First-principles data

Crystal  Space group  System  Functional  Surface energy [J/m²]
Al₅PAs₃Sb  #160  (11-20)-oriented surface, 4.0 Å thick film  DFT-LDA  0.7